First-principles data

Within DFT (LDA), rhombohedral Ga2Cs2SO3 (R-3m, no. 166) is found to have a B_0 of 71 GPa.
trigonal Hg5MgSe3Te3 (P3m1, no. 156) was studied in DFT-PBEsol, where its B_0 equals 44 GPa.